DFT results

compound, space group, method, Drude plasma frequency [eV], Fermi velocity vF (rms) [×10⁵ m/s], ρλ [×10⁻¹⁶ Ω m²], lowest free-carrier plasma energy [eV], largest principal value of ωp [eV], ρλ along the most favorable axis [×10⁻¹⁶ Ω m²]
tetragonal AlZn2Ni9, P4/mmm, r²SCAN, 4.67, 3.71, 10.3, 4.32, 4.83, 9.56
PuWC2, Pnma, r²SCAN, 0.60, 1.09, 160, 0.40, 0.69, 127